Computed values

crystal; space group; theory; formation energy [eV/atom]
Ba4GeS5; #79; PBEsol; -1.7
Cr4Zn; #87; r2SCAN; 0.4